DFT results

formula & symmetry & case & theory & result \\
\hline
Rh$_{2}$AgSn$_{2}$ & - & slab model of the (100) surface, ~11 Å thick, indexed on the ordered crystal's axes, outermost Rh replaced by Co & DFT-LDA & density of states within about 0.2 eV of the Fermi energy 0.690 states/eV per atom; spin polarization near the Fermi level -23.77 %; maximum atom-resolved spin moment 1.097 Bohr magnetons \\
SrRhBi & P2$_{1}$/m, No. 11 & (010) slab, film thickness 9.0 Å & optB88-vdW & density of states within about 0.2 eV of the Fermi energy 0.725 states/eV per atom \\
K$_{2}$N$_{2}$Cl & C2/m, No. 12 & (010) slab, film thickness 12.6 Å & v2-sregTM & density of states within about 0.2 eV of the Fermi energy 0.550 states/eV per atom \\
MgSc$_{4}$Al$_{5}$ & P4/mmm, No. 123 & (101) slab, film thickness 12.5 Å & r²SCAN & density of states within about 0.2 eV of the Fermi energy 0.665 states/eV per atom \\